{"formula": "cubic Cs2LiAlBr6 (cesium lithium aluminum bromide)", "sg": "Fm-3m, no. 225", "xc": "DFT-r2SCAN", "net magnetization [μB per atom]": 0.00}
{"formula": "Hf2BN", "sg": "R3m", "xc": "DFT-r2SCAN", "net magnetization [μB per atom]": 0.00}
{"formula": "monoclinic Ca2TaN3 (calcium tantalum nitride)", "sg": "C2/m, no. 12", "xc": "DFT (LDA)", "net magnetization [μB per atom]": 0.00}
{"formula": "Tm2Ag4Zn3", "sg": "C2/m", "xc": "DFT-r2SCAN", "remark": "4f moments left out", "net magnetization [μB per atom]": 0.00}
{"formula": "hexagonal Hf3Tc3GaGe2 (hafnium technetium gallium germanide)", "sg": "P-62m, no. 189", "xc": "DFT-r2SCAN", "net magnetization [μB per atom]": 0.00}
{"formula": "alpha-sodium aluminate", "sg": "R-3m, no. 166", "xc": "DFT-HSE06", "net magnetization [μB per atom]": 0.00}
{"formula": "δ-Ti3Hg", "sg": "Pm-3m, no. 221", "xc": "r²SCAN+rVV10", "net magnetization [μB per atom]": 1.03}
{"formula": "tetragonal ScMo2N (scandium molybdenum nitride)", "sg": "P4/nmm, no. 129", "xc": "DFT-r2SCAN", "net magnetization [μB per atom]": 0.00}
{"formula": "orthorhombic KHgAs (potassium mercury arsenide)", "sg": "Cmcm, no. 63", "xc": "r²SCAN+rVV10", "net magnetization [μB per atom]": 0.00}
{"formula": "tetragonal intermetallic Rh3CdIn2", "sg": "P4/mmm, no. 123", "xc": "DFT-r2SCAN", "net magnetization [μB per atom]": 0.00}
{"formula": "orthorhombic LiAlP2S6", "sg": "Fdd2, no. 43", "xc": "DFT-r2SCAN", "net magnetization [μB per atom]": 0.00}
{"formula": "tetragonal intermetallic Fe2GaAl", "sg": "I4/mmm, no. 139", "xc": "DFT-r2SCAN", "net magnetization [μB per atom]": 0.00}
{"formula": "tetragonal intermetallic LiSn", "sg": "P4/mmm, no. 123", "xc": "r²SCAN+rVV10", "net magnetization [μB per atom]": 0.00}
{"formula": "monoclinic NaNbTeS", "sg": "P21/m, no. 11", "xc": "DFT-r2SCAN", "net magnetization [μB per atom]": 0.00}
{"formula": "trigonal intermetallic YRh3CdIn", "sg": "P3m1, no. 156", "xc": "DFT-r2SCAN", "net magnetization [μB per atom]": 0.00}
{"formula": "orthorhombic ScZr2O5Br", "sg": "Pmmn, no. 59", "xc": "r²SCAN+D4", "net magnetization [μB per atom]": 0.00}